crystal & space group & system & theory & result \\
\hline
Pu1 Rh2 & Fd$\bar{3}$m & (110) face, terminated by half a plane of Rh over PuRh, Rh, PuRh, Rh, PuRh, Rh and PuRh & r2SCAN & scalar surface stress ½ Tr f (positive if tensile) 1.1 N/m \\
BiSbTe3 & P2/m & interstitial H & HSE06 & transition level (-1/+1) above E$_v$ 0.54 eV; transition level (-1/+1) below E$_c$ 0.10 eV \\